Calculated properties

At the r²SCAN level, Zn at the Σ19 (331)[1-10] symmetric tilt grain boundary in fcc Cu (substituting for Cu 3.3 Å from the boundary plane, one solute atom per 1.11 nm²) (remark: this method missed its lab check) shows an E_seg vs. substitutional solute in bulk Cu (E_seg < 0: segregation favored) of 0.00 eV.